{"compound": "HgZnSiSe2S2", "space_group": "P-4, tetragonal", "system": "+3% biaxial strain in the (110) plane", "method": "PBEsol", "orientationally averaged effective hole mass (harmonic average) [m0]": 0.606, "energy relative to the unstrained structure [meV per atom]": 9.789, "⟨σ∥⟩ (tension positive) [GPa]": 2.362}
{"compound": "Sn2SiGe7C10", "space_group": "C2, monoclinic", "system": "+2.25% shear strain between [100] and [001]", "method": "GFN1-xTB (tight binding)", "orientationally averaged effective hole mass (harmonic average) [m0]": 0.724, "energy relative to the unstrained structure [meV per atom]": 2.678, "shear stress component [GPa]": 3.070}
{"compound": "Ba2TiPbO6", "space_group": "Fm-3m", "method": "TASK", "orientationally averaged effective hole mass (harmonic average) [m0]": 1.238}
{"compound": "Ag2TaNbO6", "space_group": "R3, rhombohedral", "method": "PBE", "orientationally averaged effective hole mass (harmonic average) [m0]": 1.846}